Crystal  Symmetry  System  Method  Remark  Result
YGaF6  Fm-3m  Zr substituting for Y, 1 in 8  DFT-r2SCAN  -  total spin moment m_s of the cell 1 μ_B; maximum spin magnetic moment on a single atom 0.569 μ_B
Sb2Se2Te  R3m  Re substituting for Sb (next to 6 Se), 7.14% Re  DD-RSH-CAM  -  total spin moment m_s of the cell 2 μ_B; maximum spin magnetic moment on a single atom 1.968 μ_B
pyrite-type SnO₂  -  Mo at the Sn position (Mo_Sn), Mo doping level: 12.5%  DFT-PBEsol  doubtful: the moment doesn't fit the electron count, so bands are partly filled on this k-mesh  total spin moment m_s of the cell 1.752 μ_B; maximum spin magnetic moment on a single atom 1.020 μ_B
lead zirconium oxide PbZr₃O₇  #11  N at the O position (N_O) (site 6 of 7), 1 out of 28  r2SCAN+rVV10  -  total spin moment m_s of the cell 1 μ_B; maximum spin magnetic moment on a single atom 0.120 μ_B
tungsten selenide WSe₂  -  In at the W position (In_W) in a sheet, 1 out of 12  DFT-PBEsol  -  total spin moment m_s of the cell 0.999 μ_B; maximum spin magnetic moment on a single atom 0.084 μ_B
NaLiY2F8  Cmcm  O substituting for F (next to 1 Na and 2 Y), 1 in 16  PBEsol+SOC  -  total spin moment m_s of the cell 1 μ_B; maximum spin magnetic moment on a single atom 0.670 μ_B; maximum absolute m_orb over all atomic sites 0.000 μ_B
ZnCu₂GeTe₄  #121  Co at the Ge position (Co_Ge), 1 out of 4  B1WC  -  total spin moment m_s of the cell 1 μ_B; maximum spin magnetic moment on a single atom 1.894 μ_B
Cs₂SiF₆  #225  Ga at the Si position (Ga_Si), 1 out of 4  DFT-r2SCAN  -  total spin moment m_s of the cell 0.999 μ_B; maximum spin magnetic moment on a single atom 0.126 μ_B
GaPOS₃  #1  neutral Ga vacancy (V_Ga), periodic cell with 36 atoms  DFT-r2SCAN  -  total spin moment m_s of the cell 1 μ_B; maximum spin magnetic moment on a single atom 0.325 μ_B
SnGeS₂Se₂  #11  Ga at the Sn position (Ga_Sn), 1 out of 4  rVV10  doubtful: the moment doesn't fit the electron count, so bands are partly filled on this k-mesh  total spin moment m_s of the cell 0.778 μ_B; maximum spin magnetic moment on a single atom 0.176 μ_B
SbFeO₂F₂  #15  Ti at the Sb position (Ti_Sb), 1 out of 6  r2SCAN+rVV10  doubtful  total spin moment m_s of the cell 0.067 μ_B; maximum spin magnetic moment on a single atom 4.079 μ_B
PdGeS₂Se  #12  P at the S position (P_S) (2-fold site), 1 out of 12  vdW-DF2  -  total spin moment m_s of the cell 0.999 μ_B; maximum spin magnetic moment on a single atom 0.332 μ_B
thortveitite-type Sc₂Ge₂O₇  -  Ce at the Sc position (Ce_Sc), 1 out of 6  DFT-PBEsol  -  total spin moment m_s of the cell 1 μ_B; maximum spin magnetic moment on a single atom 0.898 μ_B
Cs₃GeF₇  #127  Sb at the Ge position (Sb_Ge), 1 out of 4  DFT-r2SCAN  -  total spin moment m_s of the cell 1 μ_B; maximum spin magnetic moment on a single atom 0.227 μ_B
aluminum manganese tungsten oxide Al₂MnWO₈  #65  Ga at the Al position (Ga_Al), 1 out of 4  DFT-r2SCAN  -  total spin moment m_s of the cell 6 μ_B; maximum spin magnetic moment on a single atom 2.604 μ_B
Co-Ni-Al compound Co₃NiAl₄  #123  Mn at the Co position (Mn_Co) (site 2 of 2), 1 out of 12  DFT-PBEsol  doubtful  total spin moment m_s of the cell 0.315 μ_B
silver chromium titanium sulfide AgCrTiS₄  #24  neutral Ag vacancy (V_Ag), periodic cell with 28 atoms  DFT-PBEsol  doubtful: the moment doesn't fit the electron count, so bands are partly filled on this k-mesh  total spin moment m_s of the cell 11.11 μ_B; maximum spin magnetic moment on a single atom 2.600 μ_B
actinium gallium fluoride AcGaF₆  #166  neutral F interstitial (Fᵢ), periodic cell with 24 atoms  DFT (LDA)  -  total spin moment m_s of the cell 1 μ_B; maximum spin magnetic moment on a single atom 0.409 μ_B
barium scandium tungsten oxide Ba₃Sc₂WO₉  #164  neutral O vacancy (V_O) (next to 2 Sc), periodic cell with 30 atoms  DFT (LDA)  doubtful: the moment doesn't fit the electron count, so bands are partly filled on this k-mesh  total spin moment m_s of the cell 0.605 μ_B; maximum spin magnetic moment on a single atom 0.089 μ_B
potassium chromium oxide K₃CrO₈  #121  Ba at the K position (Ba_K) (12-fold site), 1 out of 6  WC  -  total spin moment m_s of the cell 3 μ_B; maximum spin magnetic moment on a single atom 1.295 μ_B
scandium indium aluminum nitride ScIn₃Al₄N₈  #156  Cd at the Al position (Cd_Al) (site 2 of 4), Cd doping level: 25%  WC  doubtful: the moment doesn't fit the electron count, so bands are partly filled on this k-mesh  total spin moment m_s of the cell 0.750 μ_B; maximum spin magnetic moment on a single atom 0.792 μ_B
R-phase FeBiO₃  -  K at the Bi position (K_Bi), 1 out of 8  PBEsol+SOC  -  total spin moment m_s of the cell 2.002 μ_B; maximum spin magnetic moment on a single atom 3.600 μ_B; maximum absolute m_orb over all atomic sites 0.026 μ_B
cesium rubidium osmium oxide CsRb₂OsO₄  #119  Ru at the Os position (Ru_Os), 1 out of 4  DFT-r2SCAN  -  total spin moment m_s of the cell 4 μ_B; maximum spin magnetic moment on a single atom 1.019 μ_B
anatase TiO₂  -  neutral Ti vacancy (V_Ti), periodic cell with 30 atoms  DFT-PBEsol  -  total spin moment m_s of the cell 4 μ_B; maximum spin magnetic moment on a single atom 0.478 μ_B
3R-GaCuO₂  -  Zr at the Cu position (Zr_Cu), Zr doping level: 25%  TASK  doubtful: the moment doesn't fit the electron count, so bands are partly filled on this k-mesh  total spin moment m_s of the cell 2.881 μ_B; maximum spin magnetic moment on a single atom 1.064 μ_B
Mg2RuH6  Fm-3m  neutral Ru vacancy, 72-atom cell  vdW-DF-cx  -  total spin moment m_s of the cell 2 μ_B; maximum spin magnetic moment on a single atom 0.244 μ_B
MoSi2-type Ti2Pd  I4/mmm  Mn substituting for Ti, 1 in 18  DFT-r2SCAN  doubtful  total spin moment m_s of the cell 2.3 μ_B
strontium oxide SrO₂  #63  K at the Sr position (K_Sr), 1 out of 12  DFT-r2SCAN  -  total spin moment m_s of the cell 0.990 μ_B; maximum spin magnetic moment on a single atom 0.184 μ_B
nickel zinc oxide Ni₃ZnO₇  #148  N at the O position (N_O) (next to 3 Ni), 1 out of 28  DFT-PBEsol  -  total spin moment m_s of the cell 1 μ_B; maximum spin magnetic moment on a single atom 0.330 μ_B
BiTaO4  P-1  Re substituting for Ta (site 1 of 2), 1 in 4  optB88-vdW  -  total spin moment m_s of the cell 1.999 μ_B; maximum spin magnetic moment on a single atom 1.369 μ_B
Al₂BeSiN₄  #121  Pb at the Al position (Pb_Al), 1 out of 16  OFR2  -  total spin moment m_s of the cell 0.999 μ_B; maximum spin magnetic moment on a single atom 0.153 μ_B
Mo₂WS₅Te  #156  Sb at the Te position (Sb_Te), 1 out of 7  r2SCAN+rVV10  doubtful: the moment doesn't fit the electron count, so bands are partly filled on this k-mesh  total spin moment m_s of the cell 0.757 μ_B; maximum spin magnetic moment on a single atom 0.096 μ_B